First-principles data

MnCoN (Pnma)
functional: LDA
calculated band gap E$_g$: 0.0 eV

GeO$_2$ (P6$_4$22)
functional: HSE06@PBE
calculated band gap E$_g$: 5.2 eV
expt.: GeO2 (rutile, P42/mnm): band gap 4.68 eV

Ga$_5$Sb$_4$As (I$\bar{4}$m2)
functional: AM05
calculated band gap E$_g$: 0.0 eV
expt.: GaAs0.2Sb0.8 (alloy, F-43m): band gap 0.68 eV (polycrystal, 300 K, optical)

V$_2$CSi (R$\bar{3}$m), +0.75% biaxial strain in the (0001) plane
functional: PW91
calculated band gap E$_g$: 0.0 eV

ZnSiN$_2$ (R3m), +1.6% biaxial strain in the (0001) plane
functional: PBE0@PBE
calculated band gap E$_g$: 2.5 eV

VMoN$_2$ (P$\bar{3}$m1)
functional: PBE+SOC
calculated band gap E$_g$: 0.0 eV

CdGeSi2O7 (C2)
functional: PBE
calculated band gap E$_g$: 2.9 eV

ScInO$_3$ (R32), -1.5% biaxial strain in the (0001) plane
functional: RPBE
calculated band gap E$_g$: 2.8 eV